First-principles data

Calculations on VCrTe<sub>3</sub> (space group R-3, #148) with revPBE (remark: doubtful: it includes the strain energy of another functional's geometry) yield an energy of mixing ΔE<sub>mix</sub> (reference states: V<sub>2</sub>Te<sub>3</sub> and Cr<sub>2</sub>Te<sub>3</sub>, both in space group R-3) of 22.29 meV per atom.